Calculated properties

Task: estimate the rVV10 result for a two-dimensional (2D) nanosheet of Bi3SbAs2Se3Te6 (remark: doubtful: it includes the strain energy of another functional's geometry).
Answer: enthalpy of mixing from the two-dimensional end members BiSbSeTe2 and BiAsSeTe2 of the same structure type 6.915 meV per atom